When In2Si2O7 (Fd-3m) is calculated with HSE06 hybrid DFT, the calculated minimum direct band gap is 4.22 eV and the calculated band gap with SOC is 3.71 eV.

We ran HSE06 hybrid DFT on CoCrPaO₆ (P1̄, #2) and found that its calculated minimum direct band gap is 2.15 eV and its calculated band gap with SOC is 2.06 eV.

We ran HSE06 hybrid DFT on Si(CN₂)₂ (Pn3̄m, #224) and found that its calculated minimum direct band gap is 5.57 eV and its calculated band gap with SOC is 5.57 eV.

We ran HSE06 hybrid DFT on PaNpO6 (I4/mmm) and found that its calculated minimum direct band gap is 2.69 eV, its calculated band gap with SOC is 2.09 eV and its calculated spin-orbit-corrected direct band-gap energy is 2.09 eV.

We ran HSE06 hybrid DFT on Ba₃CuU₂S₉ (Cm, #8) and found that its calculated minimum direct band gap is 1.34 eV.

When C₂H₂BClF₃N (P1̄, #2) is calculated with r²SCAN+rVV10, the calculated minimum direct band gap is 5.04 eV.

We ran HSE06 hybrid DFT on PbLa₂I₂ (P3̄m1, #164) and found that its calculated minimum direct band gap is 0.70 eV, its calculated band gap with SOC is 0.12 eV and its calculated spin-orbit-corrected direct band-gap energy is 0.55 eV.

When Li₄PbCu₃F₁₂ (Im3̄, #204) is calculated with r²SCAN+U, the calculated minimum direct band gap is 3.31 eV and the calculated band gap with SOC is 3.23 eV.

We ran HSE06 hybrid DFT on Li4NiOsO6 (C2) and found that its calculated minimum direct band gap is 0.64 eV.

We ran HSE06 hybrid DFT on RbTlW₂O₈ (P3̄m1, #164) and found that its calculated minimum direct band gap is 4.86 eV, its calculated band gap with SOC is 4.85 eV and its calculated spin-orbit-corrected direct band-gap energy is 4.85 eV.

When PaS₂Cl (Cmcm, #63) is calculated with HSE06 hybrid DFT, the calculated minimum direct band gap is 1.36 eV, the calculated band gap with SOC is 1.05 eV and the calculated spin-orbit-corrected direct band-gap energy is 1.23 eV.

We ran HSE06 hybrid DFT on K2B4O7 (P-1) and found that its calculated minimum direct band gap is 6.70 eV and its calculated band gap with SOC is 6.64 eV.

We ran HSE06 hybrid DFT on Ra₃Tc₂O₇ (I4/mmm, #139) and found that its calculated minimum direct band gap is 2.69 eV.

When Cu3NbTe2S2 (Cmm2) is calculated with GW (G0W0 from r²SCAN), the calculated minimum direct band gap is 2.18 eV, the quasiparticle weight at the valence band maximum is 0.73, the CBM quasiparticle weight Z is 0.74, the calculated band gap with SOC is 1.66 eV and the calculated spin-orbit-corrected direct band-gap energy is 2.18 eV.

We ran HSE06 hybrid DFT on MgFe₂O₅ (Cmcm, #63) and found that its calculated minimum direct band gap is 1.44 eV.

When MnAsO2At (P21/m) is calculated with r2SCAN meta-GGA, the calculated minimum direct band gap is 2.12 eV and the calculated band gap with SOC is 1.27 eV.

We ran HSE06 hybrid DFT on NaDyCu₂F₈ (I422, #97) (remark: 4f levels left out) and found that its calculated minimum direct band gap is 5.67 eV.

We ran HSE06 hybrid DFT on GdTbO₂Se (P3m1, #156) (remark: 4f levels left out) and found that its calculated minimum direct band gap is 3.37 eV.

We ran HSE06 hybrid DFT on Ca₄ZnO₅ (I4, #79) and found that its calculated minimum direct band gap is 4.92 eV and its calculated band gap with SOC is 4.88 eV.

We ran HSE06 hybrid DFT on NaLi₂Cu₂O₄ (C2/m, #12) and found that its calculated minimum direct band gap is 1.89 eV.

We ran HSE06 hybrid DFT on RbSnBr₂F (P2₁/m, #11) and found that its calculated minimum direct band gap is 3.61 eV, its calculated band gap with SOC is 3.55 eV and its calculated spin-orbit-corrected direct band-gap energy is 3.55 eV.

We ran GW (G0W0 from r²SCAN) on ordered Ga₀.₂₅Al₀.₇₅As (P4̄3m, #215) and found that its calculated minimum direct band gap is 2.37 eV, its quasiparticle weight at the valence band maximum is 0.78, its CBM quasiparticle weight Z is 0.79, its calculated band gap with SOC is 2.08 eV and its calculated spin-orbit-corrected direct band-gap energy is 2.27 eV. Experiment gives Ga0.25Al0.75As (alloy, F-43m) a smallest direct gap of 2.42 eV (300 K, Schottky barrier photoresponse) and a band gap of 2.0 eV (300 K, indirect, Schottky barrier photoresponse).

We ran HSE06 hybrid DFT on TbCrTeO₆ (P3̄1c, #163) (remark: 4f levels left out) and found that its calculated minimum direct band gap is 4.66 eV and its calculated band gap with SOC is 4.48 eV.

When Ti(SO4)2 (R3) is calculated with HSE06 hybrid DFT, the calculated minimum direct band gap is 3.98 eV and the calculated band gap with SOC is 3.93 eV.